Computed values

chalcopyrite CuGaSe2 in I-42d, Re substituting for Cu, 1 in 8 by hybrid DFT (HSE06) -> calculated max. energy gap near E_F 0.731 eV, calculated gap between the highest occupied and lowest unoccupied levels 0.093 eV; vs experiment: undoped CuGaSe2 (chalcopyrite, I-42d): band gap = 1.7 eV
TiAu3NaTe4 in No. 215 by DFT (LDA) -> calculated max. energy gap near E_F 0.389 eV, calculated gap between the highest occupied and lowest unoccupied levels 0.389 eV
alpha-germanium nitride, chromium dopant on a germanium site (site 2 of 2), 1/12 substitution by r2SCAN+rVV10 -> calculated max. energy gap near E_F 1.417 eV, calculated gap between the highest occupied and lowest unoccupied levels 1.417 eV
ordered Y3Sc0.5Al0.5N4 in No. 166, neutral missing nitrogen atom (site 1 of 4), simulation box of 48 atoms by DFT (PBEsol) -> calculated max. energy gap near E_F 0.341 eV, calculated gap between the highest occupied and lowest unoccupied levels 0.000 eV
BiKSTe in No. 160, neutral missing tellurium atom, simulation box of 28 atoms by hybrid DFT (HSE06) -> calculated max. energy gap near E_F 1.738 eV, calculated gap between the highest occupied and lowest unoccupied levels 1.738 eV
Na2H4BO4Cl in P4/nmm, I substituting for Cl, 1 in 4 by DFT (PBEsol) -> calculated max. energy gap near E_F 4.582 eV, calculated gap between the highest occupied and lowest unoccupied levels 4.582 eV
Na3BrI2 in Immm, neutral I-on-Br antisite, 30-atom cell by DFT (PBEsol) -> calculated max. energy gap near E_F 3.554 eV, calculated gap between the highest occupied and lowest unoccupied levels 3.554 eV
GaAl4P2Sb3 in Imm2 by hybrid DFT (HSE06) -> calculated max. energy gap near E_F 1.376 eV, calculated gap between the highest occupied and lowest unoccupied levels 1.376 eV
CdAg2SiS2Se2 in No. 5 by GW (G₀W₀@r2SCAN) -> calculated max. energy gap near E_F 1.683 eV, calculated gap between the highest occupied and lowest unoccupied levels 1.683 eV
AlGaSe3, two-dimensional (2D) nanosheet by rev-vdW-DF2 -> calculated max. energy gap near E_F 1.728 eV, calculated gap between the highest occupied and lowest unoccupied levels 1.728 eV
ZnBa2O3 in No. 15, platinum dopant on a zinc site, 1/4 substitution by hybrid DFT (HSE06) -> calculated max. energy gap near E_F 3.134 eV, calculated gap between the highest occupied and lowest unoccupied levels 3.134 eV
Ge2As2Te5 in No. 164, palladium dopant on a germanium site, 12.5% Pd-doped by hybrid DFT (HSE06) -> calculated max. energy gap near E_F 0.276 eV, calculated gap between the highest occupied and lowest unoccupied levels 0.000 eV